DFT results

crystal & case & method & remark & result \\
\hline
reaction MoH2Cp2* → MoH2(cyclo[CCHCHCHCH])(Cp)* + H* on Si-terminated tetragonal MoSi2(112) precovered with 3.0 (Cp) per nm² & 1.65 nm² surface supercell & harmonic transition-state theory on rev-vdW-DF2 & this method missed its lab check on clean surfaces' barriers; the search may have missed a lower arrangement of the layer; may be too fast, as any rise to the separated fragments isn't counted & log10 kf(200 °C) in s⁻¹ -0.1; log10 kf(300 °C) in s⁻¹ 2.1; log10 kf(400 °C) in s⁻¹ 3.6; log10 γ (reaction probability per gas-phase collision with the surface, no blocking by the layer, 300 °C) -8.7 \\
Ru on an Al site at the Σ9 (221)[11̄0] symmetric tilt grain boundary of CsCl-structured NiAl & 0.74 nm² per solute atom & DFT (PBEsol) & not checked against measurements & solute binding energy at the most stable site relative to a substitutional site in bulk NiAl, negative if bound -0.80 eV \\
the aqueous cleavage of the Si-O bond of Si(OH)2-O in the ring Si(OH)2O(SiH2O)4 (a cluster model of SiO2) by H2PO4⁻ & 3 further explicit waters, etchant at 1 mol/L, associative path & r2SCAN-D4/SMD//B3LYP-D4 & this method missed its lab check & G_rel of the reactant complex (RC) at 25 °C, with the infinitely separated reactants set to zero 1.5 kJ mol⁻¹; Gibbs energy of activation Δ‡G for TS1 measured from the isolated reactants (formation of the Si-O bond, 25 °C) 28.5 kJ mol⁻¹; relative Gibbs energy of the intermediate adduct (25 °C, separated reactants taken as zero) 24.5 kJ mol⁻¹; Gibbs energy of the Si–O cleavage/H-transfer transition state TS2 at 25 °C relative to the reactants at infinite separation 42.9 kJ mol⁻¹; Gibbs free energy change from the separated reactants to the product complex at 25 °C -5.2 kJ mol⁻¹ \\
pristine Co(0001) slab & gain peak (mostly the antisymmetric C-H stretch of CH3 bonded to C) in the infrared difference spectrum (after less before, reacting groups only, field normal to the surface, 20 cm-1 line width) of the step EtSH → SEt* + H* (EtSH dissociates at a bond to H), 0.8 nm² supercell & r2SCAN+rVV10 & not checked against measurements; the product may have lower forms & ΔIIR gained per cell (equal-height single line) 9.8 km/mol \\
hydroxylated m-HfO₂(1̄11) termination (per nm²: 2.3 terminal OH, 2.3 μ-OH, 2.3 H₂O) & C atom (in C9H21O3Ti; bonded to 3 H and C; one of 6 alike) of the adsorbed product of the step O-H* + Ti(OiPr)4 → O-Ti(OiPr)3* + iPrOH, surface coverage 0.76 nm⁻² & r2SCAN ΔSCF on r2SCAN+rVV10 geometries & not checked against measurements; the product may have lower forms & core-level C 1s binding-energy shift (relative to C bonded to 3 H and C in gaseous Ti(OiPr)4) -0.54 eV; initial-state part of the C 1s shift (relative to C bonded to 3 H and C in gaseous Ti(OiPr)4) 0.21 eV; final-state (screening) part of the C 1s shift (relative to C bonded to 3 H and C in gaseous Ti(OiPr)4) -0.75 eV \\
ZrCp(NMe2)3 adsorbed on Si0.5Ge0.5(100), with OH on each dimer's Si and H on its Ge, on alternate sides of the row & coverage 0.82 per nm², reacted: ZrC11H24N3 (with H from the surface, on O) & ωB97M-V//r2SCAN+rVV10 & not checked against measurements; one random arrangement of the alloy; other products may be lower & ΔE_ads, reactive, from the gas phase (exothermic < 0) -2.46 eV \\
pristine tungsten (110) substrate & C atom (bonded to 3 H and C; one of 4 alike) of intact adsorbed SiH3(NiPr2), surface coverage 0.88 nm⁻² & r2SCAN ΔSCF on r2SCAN+rVV10 geometries & not checked against measurements; partly dissociated, with a bond stretched by over 18%; at best metastable, as a reacted form is lower & initial-state term of ΔEB(C 1s) relative to C bonded to 3 H and C in gaseous SiH₃(NiPr₂) (adsorbate-free work function φ added to the surface EB) 0.78 eV \\
hydroxylated (101) face of α-cristobalite SiO₂ with 4.9 OH nm⁻² present as single silanols & loss peak (mostly the bend of CH bonded to two C and Ru) in the infrared difference spectrum (after less before, reacting groups only, field normal to the surface, 20 cm-1 line width) of the step O-Ru(C5H5)(CO)2* + H2O → O-Ru(OH)(CO)2* + CpH (earlier: RuCpEt(CO)2 binds at O-H and loses Et as C2H6), 1.6 nm² supercell & r2SCAN+rVV10 & such values missed their lab check in r2SCAN+rVV10; the product may have lower forms & vibrational frequency in the harmonic approximation 1449 cm^-1 \\